First-principles data

formula & system & method & remark & electrostatic potential step with 3×10¹³ holes per cm² [mV] & electrostatic potential step with 1×10¹³ holes per cm² [mV] & electrostatic potential step with 0.3×10¹³ holes per cm² [mV] & electrostatic potential step with no carriers [mV] & electrostatic potential step with 0.3×10¹³ electrons per cm² [mV] & electrostatic potential step with 1×10¹³ electrons per cm² [mV] \\
\hline
AbA/BcB/CaC-stacked 3-layer WS$_2$ & bottom-up stacking notation, uppercase anions, clamped-ion calculation with symmetric dual-gate doping and 300 K carriers, vacuum potentials extrapolated to the plane halfway between the outermost atoms and taken as top minus bottom & rev-vdW-DF2 & the same calculation in r2SCAN+rVV10 missed its lab check & -63.7 & -100.0 & -115.3 & -122.2 & -108.5 & -81.4 \\
3R-like WSi$_2$N$_4$ homobilayer with the stacking sequence AbBcBbA BcCaCcB & bottom-up stacking notation, uppercase anions, clamped-ion calculation with symmetric dual-gate doping and 300 K carriers, vacuum potentials extrapolated to the plane halfway between the outermost atoms and taken as top minus bottom & rev-vdW-DF2 & the same calculation in r2SCAN+rVV10 missed its lab check & 14.0 & 42.4 & 93.6 & 139.1 & 84.3 & 40.1 \\
a 3-layer stack of MoSe2 in AbA CaC AbA stacking & sites lettered from the bottom, anions in capitals, doped by two symmetric gates, carriers at 300 K, atoms held fixed, steps are vacuum above minus below, each extrapolated to the plane midway between the outermost atoms & LDA & the same calculation in r2SCAN+rVV10 missed its lab check & 0.0 & 0.0 & 0.0 & 0.0 & 0.0 & 0.0 \\
antiparallel HfSe$_2$ homobilayer with the stacking sequence AbC AcB & bottom-up stacking notation, uppercase anions, clamped-ion calculation with symmetric dual-gate doping and 300 K carriers, vacuum potentials extrapolated to the plane halfway between the outermost atoms and taken as top minus bottom & LDA & the same calculation in r2SCAN+rVV10 missed its lab check & 63.6 & 79.0 & 97.8 & 106.2 & 90.9 & 60.2 \\
4-layer WSe$_2$ slab with the stacking sequence AbA BcB AbA BcB & bottom-up stacking notation, uppercase anions, clamped-ion calculation with symmetric dual-gate doping and 300 K carriers, vacuum potentials extrapolated to the plane halfway between the outermost atoms and taken as top minus bottom & LDA & the same calculation in r2SCAN+rVV10 missed its lab check & -64.2 & -74.3 & -70.6 & -67.4 & -68.0 & -66.0 \\
3-layer stack of H-MoTe2 in AbA BcB AbA stacking & bottom-up stacking notation, uppercase anions, clamped-ion calculation with symmetric dual-gate doping and 300 K carriers, vacuum potentials extrapolated to the plane halfway between the outermost atoms and taken as top minus bottom & rev-vdW-DF2 with spin-orbit coupling & the same calculation in r2SCAN+rVV10 missed its lab check & 0.0 & 0.0 & 0.0 & 0.0 & 0.0 & 0.0 \\
1L-MoSe$_2$ on 1L-WSe$_2$ (R-type, AbA CaC) & sites lettered from the bottom, anions in capitals, strained to a common lattice, doped by two symmetric gates, carriers at 300 K, atoms held fixed, steps are vacuum above minus below, each extrapolated to the plane midway between the outermost atoms & rev-vdW-DF2 & the same calculation in r2SCAN+rVV10 missed its lab check & -54.7 & -12.2 & 5.1 & 13.2 & -0.6 & -30.6 \\
a parallel bilayer of WS2 on MoS2 in AbA BcB stacking & sites lettered from the bottom, anions in capitals, strained to a common lattice, doped by two symmetric gates, carriers at 300 K, atoms held fixed, steps are vacuum above minus below, each extrapolated to the plane midway between the outermost atoms & rev-vdW-DF2 & the same calculation in r2SCAN+rVV10 missed its lab check & 28.7 & -5.4 & -19.5 & -26.0 & -1.3 & 50.5 \\
a 3-layer stack of MoS2 in AbA BcB CaC stacking & sites lettered from the bottom, anions in capitals, doped by two symmetric gates, carriers at 300 K, atoms held fixed, steps are vacuum above minus below, each extrapolated to the plane midway between the outermost atoms & rev-vdW-DF2 with spin-orbit coupling & the same calculation in r2SCAN+rVV10 missed its lab check & -70.0 & -104.9 & -119.6 & -126.2 & -112.6 & -85.3 \\
3-layer stack of InSe in AbbA CaaC AbbA stacking & bottom-up stacking notation, uppercase anions, clamped-ion calculation with symmetric dual-gate doping and 300 K carriers, vacuum potentials extrapolated to the plane halfway between the outermost atoms and taken as top minus bottom & rev-vdW-DF2 & the same calculation in r2SCAN+rVV10 missed its lab check & 0.0 & 0.0 & 0.0 & 0.0 & 0.0 & 0.0 \\
vdW bilayer of In$_2$S$_3$ with α-In$_2$Se$_3$-type layers stacked AcBbA BcCaB and their four-coordinate sides in contact & bottom-up stacking notation, uppercase anions, clamped-ion calculation with symmetric dual-gate doping and 300 K carriers, vacuum potentials extrapolated to the plane halfway between the outermost atoms and taken as top minus bottom & r2SCAN+rVV10 & this method missed its lab check & 1.6 & 4.5 & 9.5 & 19.6 & 17.5 & 13.1 \\